a-In–Ga–Zn–O with cation ratio In:Ga:Zn = 1:1:4, nearest metal to an H on metal at an O vacancy holding two H (charge 0) | LAK on r2SCAN geometries (remark: such values missed their lab check; a learned potential made the glass; some sites include a lasting rearrangement of the glass) | ⁶⁷Zn nuclear quadrupole coupling constant C_Q (mean absolute value, 5 sites with Zn in that position) 14.3 MHz | lowest absolute value of C_Q(⁶⁷Zn) across 5 Zn-occupied sites 9.6 MHz | maximum magnitude of the ⁶⁷Zn quadrupolar coupling constant C_Q over 5 sites where that atom is Zn 20.5 MHz | 1σ width of the distribution of zinc-67 quadrupolar coupling (C_Q) magnitudes over 5 Zn sites 4.7 MHz
isolated H⁰–V⁰ atom pair, lowest state found, E(AB) − E(A) − E(B) | scalar-relativistic ωB97M-V (remark: not checked against measurements) | interaction potential at an internuclear distance of 0.05 Å 4681.0 eV | interaction potential at an internuclear distance of 0.07 Å 2981.1 eV | interaction potential at an internuclear distance of 0.1 Å 1775.6 eV | interaction potential at an internuclear distance of 0.125 Å 1258.1 eV | interaction potential at an internuclear distance of 0.15 Å 939.7 eV | interaction potential at an internuclear distance of 0.2 Å 577.7 eV
clean MgO(100), N atom (bonded to 2 C and Hf) of intact adsorbed Hf(NMe2)4, θ = 0.71 nm⁻² | HSE06 ΔSCF on r2SCAN+rVV10 geometries (remark: not checked against measurements) | N 1s core-level shift with respect to N bound to 2 C and Hf in gas-phase Hf(NMe2)4 -1.09 eV
H interstitial near the interfaces of HfO2 on SiO2 on Si(001), 0.2 Å into Si, measured from interface 1, the upper (001) Si face in contact with SiO2, 2 Si bonds (q = +1), 1 Si bonds (q = -1) | r2SCAN (remark: one site in one model; the same calculation in HSE06 missed its lab check) | E(+1/0) − EV, with EV of Si 0.44 eV | E(0/-1) − EV, with EV of Si 0.68 eV
OH-terminated amorphous SiO2 (4.1 OH nm⁻²), Hf atom (in Cl2Hf; bonded to 2 Cl, and to 2 O of the surface) of the adsorbed product of the step O-H* + O-HfCl3* → (O)2HfCl2* + HCl (earlier: HfCl4 binds at O-H and loses Cl as HCl), θ = 0.69 nm⁻² | HSE06 ΔSCF on r2SCAN+rVV10 geometries (remark: not checked against measurements; one small patch, and a learned potential made the glass; the surface is metastable, as it has a lower form; the product may have lower forms; less sure for a transition metal in a compound) | ΔEB(Hf 4f7/2) relative to Hf bound to 4 Cl in HfCl4(g) -0.93 eV
4H polytype of LaInO3, at zero stress | PBEsol (remark: not checked against measurements; the 4H hexagonal cell is probably only metastable; the 4H hexagonal cell's phonons weren't tested) | E − E_perovskite 487.5 meV per formula unit
the gas-phase reaction Ge(mmp)2 → Ge(mmp) + mmp, mmp: 1-methoxy-2-methyl-2-propoxo | a collision-limit estimate on r2SCAN-D4//PBE0-D3(BJ) (remark: not checked against measurements) | log10 k∞ (s⁻¹), upper bound, 200 °C -19.9 | log10 k∞ (s⁻¹), upper bound, 300 °C -12.7 | log10 k∞ (s⁻¹), upper bound, 400 °C -7.6
one added water molecule (whole or as two hydroxyls) in amorphous InGaZnO4 (cooled at 3 K/ps), at a site beside a void where it rests at charge 0 as two hydroxyls, with O bonded to Ga at 1.91 Å, Zn at 2.01 Å, Zn at 2.09 Å, and O bonded to Ga at 2.01 Å, In at 2.26 Å, Fermi level at the conduction band minimum, against water vapour | HISS (remark: a learned potential made the glass; not checked against measurements, and a related check on crystals missed; without dispersion; one site in one model) | E_f (q = 0) -1.23 eV
gaseous allyl, name: allyl radical | ωB97M-V//ωB97X-D3(BJ) | C 2p AO contribution to the ionized MO (vertical ionization) 100 % | root-mean-square (RMS) radius of the orbital from which the electron is removed in vertical ionization 1.7 Å
1,3-cyclohexadiene molecule adsorbed on the (110) surface of tungsten, chd: 1,3-cyclohexadiene | detailed balance with unit sticking on RPBE//rev-vdW-DF2 (remark: the same calculation in rev-vdW-DF2 missed its lab check on binding energies) | lg(k_des/s⁻¹) at T = 200 °C 5.9 | lg(k_des/s⁻¹) at T = 300 °C 8.1 | lg(k_des/s⁻¹) at T = 400 °C 9.5
Al(Me-amd) adsorbed on Al-terminated RuAl(100), Me-amd: N,N'-dimethylacetamidinate | r2SCAN+rVV10//rev-vdW-DF2 (remark: the same calculation in rev-vdW-DF2 missed its lab check) | ΔEf [Al(s), CH4(g), NH3(g), H2(g) reference] 3.95 eV
gaseous TaMe4, name: tetramethyltantalum | binary-encounter-Bethe (BEB) theory on Hartree-Fock orbitals with an ωB97M-V threshold (remark: not checked against measurements; Hartree-Fock's electronic state may differ from DFT's; a structure keeps a stray imaginary mode) | total electron-impact ionization cross section Q_ion(8 eV) 0.339 Å² | total electron-impact ionization cross section Q_ion(10 eV) 0.666 Å² | total electron-impact ionization cross section Q_ion(12 eV) 1.27 Å² | total electron-impact ionization cross section Q_ion(15 eV) 2.97 Å² | total electron-impact ionization cross section Q_ion(20 eV) 7.26 Å² | total electron-impact ionization cross section Q_ion(30 eV) 12.8 Å²